Computed values

formula  case  method  remark  segregation energy from the film's middle (negative if favorable) [eV per Al]
Pca2_1 ZrO2 (111) slab in vacuum (6 cation layers)  polar axis c, with 1 × (OH⁻ added on the positive face and H⁺ added on the negative face), doped with 1 Al for Zr and 1 interstitial H per 46 Å² cell, dopants in the outermost cation layer at the polarization's positive face  one-shot HSE06 on r²SCAN+rVV10 orbitals and geometries  the same calculation in r2SCAN+rVV10 missed its lab check  -1.293
a free-standing (001) film of 6 cation layers cut from monoclinic (P21/c) HfO2  2×1 cell, bare, doped with 1 Al for Hf and 1 F for O per 53 Å² cell, dopants in the second cation layer  PBEsol on r²SCAN+rVV10 geometries  the same calculation in r2SCAN+rVV10 missed its lab check  -0.275